Simulation summary

beta-Y2Si2O7 [C2/m]
functional: r²SCAN
one-dimensional rms displacement of Y atoms at 0 K: 0.035 angstrom
one-dimensional rms displacement of Si atoms at 0 K: 0.040 angstrom
one-dimensional rms displacement of O atoms at 0 K: 0.058 angstrom